DFT results

With HISS+SOC, we obtain for Ag2ZnBr4 in I-4 a theoretical smallest direct gap of 3.796 eV, a hole mass (harmonic mean over directions) of 0.835 m_e, a shear modulus (Hill average) of 5.24 GPa, a Young's modulus (Hill average) of 13.59 GPa, an elastic constant C11 of 18.21 GPa and an elastic constant C12 of 12.61 GPa.

Experimentally, GaSb (sphalerite, F-43m) has a band gap of 0.7 eV. Calculations on tetragonal gallium(III) antimonide (GaSb) in P4_2/mnm with HSE06 hybrid DFT yield a theoretical smallest direct gap of 0.740 eV.

Calculations on cubic Rb2SeI6 in Fm-3m with HSE06 hybrid DFT yield a theoretical smallest direct gap of 1.903 eV.

With HSE06 hybrid DFT, we obtain for tetragonal Ba2BeN2 in I4/mmm (+1.5% strain along [100], no Poisson relaxation) a theoretical smallest direct gap of 1.644 eV.

Experiment gives unstrained SiC (cubic, F-43m) a smallest direct gap of 6.0 eV (300 K). Calculations on 2H-SiC in P63mc (+4.5% shear strain between [11-20] and [1-100]) with DD-RSH-CAM yield a theoretical smallest direct gap of 5.194 eV.

With HSE06 hybrid DFT, we obtain for hexagonal RbScO2 in P6_3/mmc (+2% strain along [1-100], no Poisson relaxation) a theoretical smallest direct gap of 5.485 eV, an energy relative to the unstrained cell of 3.962 meV/atom and a uniaxial stress, positive in tension of 4.251 GPa.

With PBEsol+D3, we obtain for tetragonal Zn4SeSPo2 in I-4 a theoretical smallest direct gap of 0.571 eV.

Calculations on monoclinic GeSeS in P2/m with HSE06+D3(BJ) yield a theoretical smallest direct gap of 0.845 eV.

As measured, unstrained CaF2 (fluorite, Fm-3m) has a smallest direct gap of 11.7 eV (single crystal, Γ15-Γ1 interband transition, above exciton peak, reflection spectra). Calculations on fluorite calcium difluoride (+1.12% shear deformation between [001] and [110]) with HSEsol yield a theoretical smallest direct gap of 9.567 eV.

With r2SCANh, we obtain for trigonal Al8P4As3Sb in P3m1 (ε_[11-20] = -2.25%, uniaxial) a theoretical smallest direct gap of 1.285 eV.

With HSE06 hybrid DFT, we obtain for tetragonal MgCdHg2Se4 in I-42m (ε_[100] = -0.8%, uniaxial) a theoretical smallest direct gap of 1.066 eV, an energy relative to the unstrained cell of 0.152 meV/atom and a uniaxial stress, positive in tension of -0.209 GPa.

With GGA-PBEsol, we obtain for trigonal Ag2SnF6 in P-31m (fixed Na2SnF6 cell) a theoretical smallest direct gap of 0.996 eV.

With evGW0@PBEsol, we obtain for trigonal KHf2N3 in P-3m1 a theoretical smallest direct gap of 3.510 eV.

Calculations on rhombohedral PtNi3O6 in R3 (under biaxial strain of +3% in the (0001) plane, other dimensions fixed) with r2SCAN meta-GGA yield a theoretical smallest direct gap of 0.709 eV.

Calculations on SnBi2Te4 in R-3m with DD-r2SCANH yield a theoretical smallest direct gap of 0.847 eV.

With HSE06 hybrid DFT, we obtain for tetragonal Ga4As2BiP in I-4 (biaxially strained by +0.8% in the (110) plane) a theoretical smallest direct gap of 0.561 eV.

With r2SCAN0, we obtain for Al4PAsSb2 in P-4m2 a theoretical smallest direct gap of 2.147 eV.

Calculations on trigonal Ti3Pt3Pb2Si in P3m1 with r2SCAN meta-GGA yield a theoretical smallest direct gap of 1.212 eV.

With Hartree-Fock, we obtain for AuO in I41/a a theoretical smallest direct gap of 8.906 eV.

With r2SCAN0, we obtain for Sc2In2Se5S in Cm (on the lattice of Y2In2Se5S) a theoretical smallest direct gap of 2.019 eV.

Calculations on rhombohedral Ca2AuO2Br in R-3m with DFT-LDA yield a theoretical smallest direct gap of 2.833 eV.

Calculations on tetragonal LiZn2AlO4 in I-42m with HSE06 hybrid DFT yield a theoretical smallest direct gap of 4.349 eV.

With TASK, we obtain for cubic Li2BiIO6 in Fm-3m a theoretical smallest direct gap of 3.266 eV.

Calculations on MgHgZn2S4 in P3m1 with ωB97X yield a theoretical smallest direct gap of 6.611 eV.

With HISS, we obtain for CsKIn2O2 in Cm (+1.2% shear strain between [001] and [010]) a theoretical smallest direct gap of 2.091 eV, an energy relative to the unstrained cell of 0.207 meV/atom and a shear stress of 0.203 GPa.

Calculations on tetragonal Hf2SiGeO8 in I-4m2 with r2SCAN+D3(BJ)-ATM yield a theoretical smallest direct gap of 5.723 eV.

Calculations on LaH2Br in R-3m (at 3 GPa) with HISS yield a theoretical smallest direct gap of 4.028 eV.

Calculations on monoclinic SnWMoS6 in Cm (ε_[010] = +1%, uniaxial) with r2SCAN+D3(BJ) yield a theoretical smallest direct gap of 0.607 eV.

With M06-2X, we obtain for tetragonal SrLa2S2H4 in I4/mmm (fixed SrAc2S2H4 cell) a theoretical smallest direct gap of 5.218 eV.

Calculations on CdZnGe2P4 in I-4 with M06-SX yield a theoretical smallest direct gap of 2.037 eV.

With DD-r2SCANH, we obtain for cubic Zn4SiGeO8 in F-43m a theoretical smallest direct gap of 5.182 eV.

Calculations on tetragonal Cd4SSe2Te in P-4m2 (at 2 GPa) with TASK yield a theoretical smallest direct gap of 1.901 eV.